{"compound": "In1 Ni1 Sc1 Zn1", "space_group": "#216", "method": "DFT (PBEsol)", "K0 [GPa]": 110}
{"compound": "Hf1 Na2 S3 Se1 Zn1", "space_group": "#8", "method": "DFT (PBEsol)", "K0 [GPa]": 31}
{"compound": "In1 Li1 Pd1 Ti1", "space_group": "#216", "method": "PET-OMAD-S (machine-learned potential)", "K0 [GPa]": 110}
{"compound": "Hg3 Te5 Zn2", "space_group": "#119", "method": "DFT (LDA)", "K0 [GPa]": 49}
{"compound": "As1 Be1 Ge1 P1", "space_group": "#24", "method": "PET-MAD-S 1.6 (machine-learned potential)", "K0 [GPa]": 76}
{"compound": "Cu2GeSSe2", "space_group": "Cmc21", "method": "DFT (PBEsol)", "K0 [GPa]": 74}
{"compound": "Nb6MoRh", "space_group": "Cmmm", "method": "PET-MAD-S 1.6 (machine-learned potential)", "K0 [GPa]": 152}
{"compound": "Cu2 La1 Lu1 O2 S2", "space_group": "#99", "method": "MACE-MPA-0+D3(BJ) (machine-learned potential)", "K0 [GPa]": 98}